Computed values

[LAK on r²SCAN geometries] amorphous InGaZnO4 with a low mass density of 5.53 g cm⁻³, O atom (bonded to 4 In; 3.24 Å from the defect) at an O vacancy holding one H (charge +1; as H on metal; the missing O was bonded to 2 In and 1 Zn; nearest metals In at 1.9 Å, In at 2.0 Å, In at 3.2 Å, Zn at 3.4 Å and In at 3.4 Å) (remark: such values missed their lab check; a learned potential made the glass; includes a lasting rearrangement of the glass): quadrupole coupling C_Q of ¹⁷O = 2.03 MHz